When CaCd₂O₄Zn (P3m1) is calculated with PBEsol (remark: doubtful: it includes the strain energy of another functional's geometry), the energy of formation is -1.6 eV/atom.
We ran PET-OMat-S (machine-learned potential) on HfTi2VO8 (P2) (+2% uniaxial strain along [010], other dimensions held) and found that its energy relative to the unstrained cell is 3.853 meV/atom and its uniaxial stress, positive in tension is 4.903 GPa.
We ran PBEsol on Co₄Ni₂Ru (Cm) and found that its energy of formation is 0.1 eV/atom.
When Co₃Mo₃Ta₂ (Amm2) is calculated with WC, the calculated band gap is 0.0 eV.
When rutile O₂Sn (+1% biaxial strain in the (001) plane) is calculated with PBE, the strain normal to the (001) plane is -0.651 %.
We ran PBEsol on O₄RuTi (Cmmm) and found that its density of states within about 0.2 eV of the Fermi level is 0.562 states/eV per atom, its spin polarisation near the Fermi level is -36.82 % and its largest spin moment on one atom is 0.806 μB.
We ran RPBE on C₅NbTa₃Ti (R3m) (-2% uniaxial strain along [0001]) and found that its calculated band gap is 0.0 eV.
We ran HSE06@PBE on BiCsP₂Se₆ (P2₁) and found that its calculated band gap is 2.8 eV.